Calculated properties

Task: estimate the r2SCAN meta-GGA result for Na3AcPu2S6 (C2/m).
Answer: electron band mass 49.00 m_0

Q: What does r2SCAN meta-GGA give for orthorhombic Y2CoIrAl intermetallic (Imm2, orthorhombic)?
A: The D(EF) is 0.58 per eV per atom.

Task: estimate the r2SCAN+U result for Mn3Nb(PO4)6 (R3).
Answer: 3d orbital population per Mn atom (occupied states) 4.7, EF-referenced center of mass of the occupied Mn 3d partial DOS -4.20 eV, 4d orbital population per Nb atom (occupied states) 2.5, EF-referenced center of mass of the occupied Nb 4d partial DOS -4.68 eV, 3p orbital population per P atom (occupied states) 1.0 and EF-referenced center of mass of the occupied P 3p partial DOS -5.14 eV

Task: estimate the r2SCAN meta-GGA result for luzonite-type Ga3InP4.
Answer: inverse volume compressibility 81.7 GPa

Q: What does r2SCAN meta-GGA give for orthorhombic YMg2Co intermetallic (Cmcm, orthorhombic)?
A: The computed bandgap is 0.00 eV.

Task: estimate the r2SCAN meta-GGA result for orthorhombic potassium sodium manganese hydride KNaMnH9 (Pnma, orthorhombic).
Answer: size of the Na NMR quadrupolar coupling CQ 0.511 MHz, highest ν_NQR(Na) 0.266 MHz, manganese electric field gradient (Vzz) -0.53 ×10²¹ V/m², EFG asymmetry (Mn) 0.89, size of the Mn NMR quadrupolar coupling CQ 4.24 MHz and highest ν_NQR(Mn) 1.14 MHz

Q: What does r2SCAN+U give for orthorhombic MnO8Sb2Ti (Cmmm, orthorhombic)?
A: The computed bandgap is 0.86 eV.

Task: estimate the r2SCAN meta-GGA result for tetragonal YCo4 intermetallic (I4/mmm, tetragonal).
Answer: mean atoms-in-molecules (AIM) charge on Y 1.73 e and mean atoms-in-molecules (AIM) charge on Co -0.43 e

Task: estimate the r2SCAN meta-GGA result for Ni5Cu2Ga (I4/mmm).
Answer: ε2 at 0.5 eV excluding the intraband (Drude) term 74, ε2 at 0.75 eV excluding the intraband (Drude) term 73, ε2 at 1 eV excluding the intraband (Drude) term 59, ε2 at 1.25 eV excluding the intraband (Drude) term 39, ε2 at 1.5 eV excluding the intraband (Drude) term 32 and ε2 at 2 eV excluding the intraband (Drude) term 20

Task: estimate the r2SCAN meta-GGA result for orthorhombic CaCu5Al7 intermetallic (Imm2, orthorhombic).
Answer: free-carrier plasma frequency 5.14 eV, rms electron group velocity at EF 7.95 ×10⁵ m/s, product of electrical resistivity ρ and carrier mean free path λ 15.3 ×10⁻¹⁶ Ω m², minimum plasma frequency 4.72 eV, Drude plasma energy (maximum over directions) 5.75 eV and resistivity scaling figure of merit ρλ for the best axis 12.7 ×10⁻¹⁶ Ω m²

Q: What does r2SCAN meta-GGA give for orthorhombic HfPt6Zn5 intermetallic (Cmmm, orthorhombic)?
A: The D(EF) is 0.19 per eV per atom.

Task: estimate the r2SCAN+rVV10 result for tetragonal strontium lanthanum gallium oxide Sr2LaGaO (P4/mmm, tetragonal).
Answer: 5d orbital population per La atom (occupied states) 2.1, EF-referenced center of mass of the occupied La 5d partial DOS -1.87 eV, 4f orbital population per La atom (occupied states) 0.2, EF-referenced center of mass of the occupied La 4f partial DOS -2.37 eV, 4s orbital population per Ga atom (occupied states) 1.4 and EF-referenced center of mass of the occupied Ga 4s partial DOS -5.39 eV

Task: estimate the r2SCAN meta-GGA result for triclinic BrO4TbW (P-1, triclinic) (remark: 4f levels left out).
Answer: formation energy relative to the convex hull 0.0 meV per atom, theoretical density 6.42 g cm⁻³ and formation energy E_f calculated with spin–orbit coupling (SOC) -2.736 eV per atom

Task: estimate the r2SCAN+rVV10 result for Cs2TlCuBr4 (Cmcm).
Answer: computed bandgap 2.68 eV

Task: estimate the r2SCAN meta-GGA result for orthorhombic calcium palladium phosphide Ca3Pd4P4 (Pmmm, orthorhombic).
Answer: bulk elastic modulus 104 GPa

Q: What does r2SCAN+U give for Mn2O4Si olivine?
A: The silicon electric field gradient (Vzz) is 1.62 ×10²¹ V/m² and the EFG asymmetry (Si) is 0.98.

Task: estimate the r2SCAN meta-GGA result for hexagonal indium tantalum selenide InTaSe2 (P-6m2, hexagonal).
Answer: In 5s PDOS at EF (states/eV/In atom) 0.14, In 5p PDOS at EF (states/eV/In atom) 0.24, Ta 5d PDOS at EF (states/eV/Ta atom) 0.82 and Se 4p PDOS at EF (states/eV/Se atom) 0.13

Task: estimate the r2SCAN+U result for triclinic Mo3NaO16P3 (P-1, triclinic).
Answer: average Bader volume of Na 8.8 Å^3, average Bader volume of Mo 10.0 Å^3, average Bader volume of P 2.7 Å^3 and average Bader volume of O 15.7 Å^3

Q: What does r2SCAN meta-GGA give for monoclinic ZrAu6Al intermetallic (C2/m, monoclinic)?
A: The reflectivity for light of wavelength 450 nm is 56 %, the reflectivity for light of wavelength 550 nm is 57 %, the reflectivity for light of wavelength 633 nm is 62 % and the reflectivity for light of wavelength 650 nm is 63 %.

Task: estimate the HSE06 hybrid DFT result for tetragonal strontium calcium cobalt nitride SrCa4Co2N4 (P4/ncc, tetragonal).
Answer: computed bandgap 1.71 eV

Task: estimate the r2SCAN+rVV10 shifted to the HSE06 gap result for C16H14Cl2N4OZn (P-1).
Answer: photon energy at which the direct absorption coefficient reaches 1 μm⁻¹ 4.93 eV, computed E_onset − Eg 0.46 eV, photon energy at which the direct absorption coefficient reaches 10 μm⁻¹ 5.01 eV, direct-transition absorption coefficient α(589 nm) 0.00 per μm and η_max of an ideal 0.5 μm thick solar cell (direct transitions only) 0.0 %

Task: estimate the r2SCAN meta-GGA result for tetragonal Ti2RhCu intermetallic (P4/mmm, tetragonal).
Answer: volume per atom 14.5 A^3/atom

Task: estimate the r2SCAN+rVV10 result for monoclinic potassium strontium uranium selenide K2Sr2USe6 (C2/m, monoclinic).
Answer: potassium electric field gradient (Vzz) -0.93 ×10²¹ V/m², EFG asymmetry (K) 0.42, size of the K NMR quadrupolar coupling CQ 1.36 MHz, highest ν_NQR(K) 0.701 MHz, strontium electric field gradient (Vzz) 2.46 ×10²¹ V/m² and EFG asymmetry (Sr) 0.01

Task: estimate the r2SCAN meta-GGA result for cubic titanium rhodium aluminum carbide Ti3RhAl2C (Fd-3m, cubic).
Answer: nearest-neighbour bond length d(Ti–C) 2.16 Å and nearest-neighbour bond length d(Rh–Al) 2.51 Å